Calculations on BaSr3Co2Pd2N2 (Fmmm) (+1% biaxial strain in the (010) plane, other dimensions held) with PBEsol+DMFT yield a theoretical band gap of 0.00 eV.